{"formula": "SiO2(101) (α-cristobalite, 4.9 single silanols/nm²)", "case": "band of the O-H stretch of OH bonded to Hf (the highest in wavenumber of 3 such; one mode per cell) at the reacting site before the step Hf-O-H* + Ti(OMe)4 → Hf-O-Ti(OMe)3* + MeOH (earlier: HfCl4 binds at O-H and loses Cl as HCl, then H2O replaces the grafted group's Cl with OH, releasing HCl (three times)), slab model with a cell area of 1.6 nm²", "xc": "rev-vdW-DF2", "remark": "such values missed their lab check in r2SCAN+rVV10", "harmonic vibrational wavenumber ν̃ [cm⁻¹]": 3804}